Simulation summary

Task: estimate the r²SCAN-L result for tetragonal Pb1 Pd2 Sc2 (P4/mbm) (-3% biaxial strain parallel to (110)) (remark: doubtful).
Answer: density of electronic states g(E) within roughly 0.2 eV on either side of the Fermi level 0.425 states/eV per atom

Q: What does M08-SO give for rhombohedral Al2 In3 Sb5 (R3m)?
A: The calculated E_gap is 2.06 eV.

Q: What does DFT (LDA) give for rhombohedral Ag2 Au1 In6 Ni3 Pd3 (R3)?
A: The density of electronic states g(E) within roughly 0.4 eV on either side of the Fermi level is 0.491 states/eV per atom.

Task: estimate the DFT (PBEsol) result for RuRhCo6 (Pmm2) (+2% biaxial strain in the (001) plane, other dimensions held) (remark: doubtful).
Answer: strain energy per atom 15.00 meV per atom